compound & symmetry & theory & valence spin splitting [meV] & conduction spin splitting [meV] \\
\hline
Al4B6O15 & R3 & r²SCAN + spin-orbit coupling & 1 & 0.00 \\